DFT results

[r²SCAN] Ti3Ge in Fm-3m: total magnetic moment per atom = 0.5 Bohr magnetons per atom